{"formula": "Mo(cyclo-CCHCHCHCH)(CO)2(NO)* → Mo(CO)2(NO)* + cyclo-CCHCHCHCH* on Mo(110)", "xc": "RPBE//rev-vdW-DF2", "remark": "a ligand is bound by another atom than usual; an adsorbate's ring lies on the surface, and has nearly left its metal; the barrier may be far too high, as the path may not begin at the reactant's lowest pose", "activation energy from the adsorbed reactant [eV]": 1.12}
{"formula": "α-alumina", "sg": "#167", "case": "H_i–Ga_Al center, total spin moment of 0 μB in the +1 charge state and 1 μB in the 0 charge state, with a metastable structure in the 0 charge state", "xc": "HISS", "remark": "one charge is never the lowest (negative U); from an extrapolated curve; such barriers missed their lab check, and real ones can be far lower", "classical thermal barrier for electron capture from the 1D configuration-coordinate model, starting charge state +1 [eV]": 0.02, "Marcus-theory energy barrier to electron capture, initial charge +1 [eV]": 0.01}
{"formula": "In-Zn-O in the amorphous phase (In:Zn at. ratio 1:1)", "case": "O atom (bonded to 4 In; 3.29 Å from the defect) at an O vacancy with one H 2.0 Å away (charge -1; as H on metal; the missing O was bonded to 3 In and 1 Zn; the metals nearest to the vacant site are Zn at 1.5 Å, In at 2.0 Å, In at 2.3 Å, In at 2.8 Å and In at 3.0 Å)", "xc": "LAK on r²SCAN geometries", "remark": "such values missed their lab check; a learned potential made the glass; it may ionize in a larger cell; metals trap two of the electrons, and in HSE06 such forms are almost never as stable as charge +1", "nuclear quadrupole coupling constant C_Q of ¹⁷O [MHz]": -3.36}
{"formula": "amorphous gallium zinc oxide (Ga:Zn = 1:5 in atomic ratio) with interstitial hydrogen", "xc": "r2SCAN meta-GGA", "remark": "a learned potential made the glass; the activation energy is too high, to judge by measurements", "std. dev. over samples of the long-range hopping barrier from the deepest site, charge +1 [eV]": 0.22}